Simulation summary

Q: What does r2SCAN give for LuO6SbSr2 in C2/m (in the Sr2LuBiO6 lattice)?
A: The static dielectric constant ε0 is 25.3.
In experiments on unstrained LuO6SbSr2 (cubic), the static permittivity is 11.3 (at 1 MHz).

Q: What does PBEsol give for the radium zirconium tin oxide Ra2ZrSnO6 in Fm-3m?
A: The static dielectric constant ε0 is 24.0.

Task: estimate the PBEsol result for Ca3Mg2Cu2As4 in P-3m1.
Answer: B0 62 GPa

Task: estimate the r²SCAN+D3(BJ)-ATM result for BaAl2O4 in P6322 (+5.4% shear strain between [1-100] and [0001]).
Answer: static dielectric constant ε0 10.7

Task: estimate the r2SCAN result for the calcium scandium copper telluride CaScCuTe3 in Cmcm.
Answer: volume per atom 26.8 Å³/atom

Q: What does r²SCAN+D3(BJ) give for Hf2SeTe5Zr in Cm?
A: The electronic DOS in a window of about ±0.4 eV centered on the Fermi energy is 0.206 states/eV per atom.

Q: What does PBEsol give for Ca2Co3Zn in R-3m (remark: without LO-TO splitting)?
A: The highest optical phonon frequency at Γ is 240 cm⁻¹.

Task: estimate the PBEsol result for AuBr2ClRb4 in P2/m.
Answer: Debye temperature (elastic) 128.4 K